| Crystal | Space group | Method | Mean distance from Bi to its 9 nearest neighbours [Å] |
|---|---|---|---|
| orthorhombic Sc8C2BiPb3 | No. 38 | r2SCAN meta-GGA | 3.155 |
| orthorhombic Mg4La4Bi3SbO2 | No. 38 | r2SCAN meta-GGA | 3.214 |